Calculated properties

Mg2HgSe3 [Cc], Hg vacancy | r2SCAN+rVV10 with HSE06 band edges | zero phonon line (electron capture at charge -1): 0.84 eV | relaxation energy (electron capture at charge -1): 0.54 eV | mean phonon energy (electron capture at charge -1): 27 meV | lower bound on the Huang Rhys factor (electron capture at charge -1): 19.9 | classical barrier to nonradiative capture (electron capture at charge -1): 0.04 eV